Calculated properties

- amorphous Ga-Zn oxide (Ga:Zn = 5:1), O atom (of a hydroxyl; neighbours Ga at 1.90 Å (which has 4 O), Ga at 2.04 Å (5 O); H at 0.982 Å; 0.98 Å from the defect) at interstitial H (charge +1; as a hydroxyl; nearest metals Ga at 2.3 Å, Ga at 2.4 Å, Ga at 2.6 Å, Zn at 2.6 Å and Ga at 3.1 Å): LAK with a full core hole on r2SCAN geometries (remark: such values missed their lab check; a learned potential made the glass) shift of the onset of the O K-edge absorption (relative to the same atom without the defect) 1.63 eV, shift of the centroid of the O K-edge absorption (relative to the same atom without the defect) 0.82 eV
- cubic aluminum arsenide (AlAs) in F4̄3m, knocked-on arsenic atom, individual trajectory, 144-atom cell, T = 0 K, struck atom bound to 4 Al atoms and given 13.1 eV of kinetic energy, directed about 3° from [100] and 52° from the direction of a bonding partner, Al atom 4.3 Å forward along the recoil axis at a lateral offset of 1.9 Å: r2SCAN molecular dynamics time of the highest potential energy 240.6 fs, distance of the struck atom from its site (at the highest potential energy) 3.61 Å, closest Al-Al approach in the cell 2.57 Å, closest Al-As approach in the cell 2.11 Å, closest As-As approach in the cell 2.24 Å
- monoclinic hafnia in P2₁/c, S–Sn defect pair (S_O–Sn_Hf), most stable configuration of each charge state: r²SCAN (remark: not checked against measurements) lowest principal value of the elastic dipole (positive if it expands the crystal) (charge 0) 1.7 eV, middle principal value of the elastic dipole (positive if it expands the crystal) (charge 0) 16.9 eV, highest principal value of the elastic dipole (positive if it expands the crystal) (charge 0) 20.1 eV
- near-interface O vacancy in a-SiO₂/β-Ga₂O₃(2̄01), 0.9 Å into the β-Ga2O3 from interface 2, total charge +1, reaction: H in the O vacancy → the vacancy + H on a nearby anion: r2SCAN + transition-state theory with a kT/h prefactor (remark: one path at one site in one model; not checked against measurements) log10 of the zero-point-corrected forward rate per second (at 125 °C) -5.4, log10 of the zero-point-corrected forward rate per second (at 400 °C) 2.3
- perovskite SrHfO3 with 1 Mg for Hf and 2 Nb for Hf in 8 formula units, lowest arrangement found, stress-free, space group P-1, pseudocubic axes a ≤ b ≤ c: r2SCAN+rVV10 (remark: this method missed its lab check) soft-mode share of the ionic permittivity along a 0.19
- amorphous 3:1:2 indium-gallium-zinc oxide, O atom (bonded to 1 In, 1 Ga and 1 Zn; to 1 In, 1 Ga and 2 Zn without the defect; 2.60 Å from the defect) at an O vacancy (charge 0; the missing O was bonded to 3 In; nearest metals In at 1.9 Å, In at 1.9 Å, In at 2.3 Å, Zn at 3.5 Å and Zn at 3.5 Å): r²SCAN (remark: not checked against measurements; a learned potential made the glass; with the core hole its sign may differ) initial-state O 1s binding-energy shift (relative to its element's mean in the defect-free film) 0.74 eV, initial-state O 1s binding-energy shift (relative to the same atom without the defect) 0.08 eV
- 4H-silicon carbide, C–O defect pair (Cᵢ–Oᵢ), N↑ − N↓ equivalent to 0 μB at q = +2 and 1 μB at q = +1: HSE (remark: such energies were too low in their lab check) vertical emission energy if radiative (electron capture at charge +2) 1.57 eV, vertical photoionization energy (electron release from charge +1) 2.43 eV, vertical emission energy if radiative (hole capture at charge +1) 0.71 eV, vertical photoionization energy (hole release from charge +2) 1.57 eV
- hexagonal ruthenium (Ru) in P6₃/mmc, randomly distributed substitutional Mg on Ru sites, defect-to-lattice-site ratio 12.0:100: LDA on PBEsol geometries density of states at the Fermi level 0.87 states/(eV atom)
- SiH₂Cl₂* → SiHCl₂* + H* on O-precovered, Si-terminated tetragonal WSi₂(112) (14.5 O/nm²), 1.24 nm² of surface per periodic cell: harmonic transition-state theory on r2SCAN+rVV10//rev-vdW-DF2 (remark: the same calculation in rev-vdW-DF2 missed its lab check on clean surfaces' barriers; the layer has a lower arrangement that the search missed; the barrier may be too high, as the path starts above the reactants' lowest state; the surface itself rearranges; the layer rearranges into a higher form than its reference, and a lower one may exist; may include a further rebuilding of the surface) log10 of the reaction probability per collision from the gas (300 °C, if the layer doesn't block it) -23.7
- α-cristobalite SiO2(101) with 4.9 single silanols per nm², band of the bend of OH bonded to Si (mixed with the Si-O stretch of OH bonded to Si; motion of the slab's own bonds; one mode per cell) at the reacting site before the step O-H* + Ru(EtCp)(dmpd) → O-Ru(EtCp)* + Hdmpd (dmpd = 2,4-dimethylpentadienyl), 1.6 nm² cell: r2SCAN+rVV10 (remark: not checked against measurements) infrared intensity (per cell, field normal to the surface) 2.2 km/mol
- amorphous 1:2:1 indium-gallium-zinc oxide, O atom (bonded to 1 In, 1 Ga and 1 Zn; 3.94 Å from the defect) at an O vacancy with two H 2.2 and 4.7 Å away (charge +2; as one H on metal and a hydroxyl; the missing O was bonded to 2 In, 1 Ga and 1 Zn; the metals nearest to the vacant site are Zn at 2.0 Å, Ga at 2.1 Å, In at 2.5 Å, In at 2.9 Å and Ga at 3.2 Å): LAK on r2SCAN geometries (remark: such values missed their lab check; a learned potential made the glass) quadrupole coupling C_Q of ¹⁷O 4.41 MHz
- cubic tungsten (W) in Im3̄m, ledge along [010] on the (100)-oriented surface, 9-fold coordinated W atom (neighbors within 3.28 Å) on the stepped (501) surface with 7.9 Å wide terraces and unreconstructed single-layer steps: GGA-PBEsol outward displacement from the bulk site (normal to the vicinal surface) -0.18 Å, mean change in its bond lengths from the bulk -2.1 %, centre of its occupied d states (relative to the Fermi level) -2.11 eV
- wurtzite GaN in P63mc, Be on Ga's site next to Zn on Ga's site, net spin 1 μB at charge -1 and 0 μB at charge -2: r²SCAN (remark: the pair isn't bound at some charges; this method missed its lab check) transition level above valence band (-1/-2) 0.68 eV, transition level below conduction band (-1/-2) 1.69 eV
- sinoite (disilicon dinitride oxide), Cr substituting for Si, charge -2, spin 2, about C1 symmetry, nucleus: Si with 1 O at 1.65 Å and 3 N at 1.65 to 1.76 Å, 3.22 Å from the atom with the most spin: r2SCAN on HSE06 geometries net spin on the atom (in its Voronoi cell) 0.011 electrons
- diffusion of the pair of substitutional P and a vacancy on Al sites along the Σ5 (210)[001] symmetric tilt grain boundary in L12 Al3Sc: GGA-PBEsol (remark: not checked against measurements) segregation energy from the same defect in bulk Al3Sc (negative if bound) -1.63 eV
- gas-phase proton-transfer reaction BBr(OCH₃)₂ + CH₃OH → B(OCH₃)₃ + HBr: CCSD(T)//ωB97X-D3(BJ) reaction enthalpy at 298 K -53.4 kJ/mol
- CH₃OH* dissociation into CH₃* and OH* on Mo(110) with 12.5 preadsorbed CO per nm², 1.12 nm² of surface per periodic cell: harmonic transition-state theory on RPBE//rev-vdW-DF2 (remark: the reactant is unbound in this method, so this means little) log10 of the forward rate constant in s⁻¹ (200 °C) -2.4, log10 of the forward rate constant in s⁻¹ (300 °C) 0.3, log10 of the forward rate constant in s⁻¹ (400 °C) 2.2
- amorphous 1:1:2 indium-gallium-zinc oxide, Ga atom (neighbours O at 1.81, 1.86, 1.87 and 1.88 Å; nearest metal Ga at 3.06 Å; 2.45 Å from the defect) at interstitial H (charge +1; as a hydroxyl; nearest metals Ga at 2.5 Å, Zn at 2.6 Å, Ga at 2.7 Å, In at 2.7 Å and In at 2.8 Å): LAK ΔSCF on r2SCAN geometries (remark: not checked against measurements; a learned potential made the glass; includes a lasting rearrangement of the glass; without the cell's charged background, about 0.2 eV higher per unit of positive charge) core-level Ga 2p binding-energy shift (relative to its element's mean in the defect-free film) 0.48 eV
- graphene (free-standing) with a six-atom, single-ring hole whose 6 rim atoms each bear one F, plus one O atom: r2SCAN+rVV10 (remark: barely checked against measurements) binding energy (at its deepest site, against the free atom, positive if bound) 2.69 eV, energy relative to ½ O2 (at its deepest site) 0.12 eV, energy relative to an adatom on the pristine sheet (at its deepest site) -0.89 eV
- bare Pnma-NiSi(010) (shortest cell edge along b), surface Si atom (bonded to 4 Ni and Si, and to Si of the adsorbate; 0.2 Å above the adsorbate-free surface's top heavy atom; one of 2 alike) beside intact adsorbed SiF2, adsorbed at a surface density of 0.89 × 10¹⁴ per cm²: PBEsol ΔSCF on r2SCAN+rVV10 geometries (remark: its lab check passed, but had no case like this; the thin slab distorts; the surface is metastable, as it has a lower form; at best metastable, as a reacted form is lower) core-level Si 2p3/2 binding energy (from the Fermi level, calibrated to one measured line) 99.26 eV, core-level Si 2p3/2 binding-energy shift (relative to the substrate's own line) -0.50 eV
- magnesium oxide (MgO), Hg substituting for Mg, charge +2, spin 1, about Oh symmetry, nucleus: Mg with 6 O at 2.05 to 2.16 Å, 3.05 Å from the atom with the most spin, mean of 12 alike: r2SCAN on HSE06 geometries (remark: the sign means little, as η is near 1) quadrupole coupling eQVzz/h of ²⁵Mg 2.36 MHz
- the reaction NiH(tmeda)Cl* → Ni(tmeda)Cl* + H* on Ni(111), tmeda: tetramethylethylenediamine: rev-vdW-DF2 (remark: this method puts whole depositions too far uphill) reaction energy (each species adsorbed separately) 0.06 eV
- gas-phase proton-transfer reaction ZrF₄ + H₂O₂ → Zr(OOH)F₃ + HF: PW6B95-D3(BJ)//ωB97X-D3(BJ) (remark: the same calculation in ωB97M-V missed its lab check on transition metals' reaction enthalpies) reaction enthalpy at 298 K 28.1 kJ/mol
- N_O near the a-Al₂O₃/a-InGaZnO₄ interface, 1.8 Å into the amorphous InGaZnO4 from interface 2, at a site bonded to 2 In + 2 Zn, Fermi level at the VBM of amorphous InGaZnO4, against N2 molecules and O2 molecules: HSE (remark: one site in one model; includes a wider rearrangement of the stack; not converged with the cell's size; an unsure charge correction; not checked against measurements) formation energy (charge +5) -6.06 eV, formation energy (charge +4) -4.16 eV, formation energy (charge +3) -1.46 eV